Simulation summary

| Crystal | Space group | Case | Functional | E_surf [J m-2] |
|---|---|---|---|---|
| Gd2CuTiO6 | P21/m | (101) surface | DFT (r2SCAN) | 1.3 |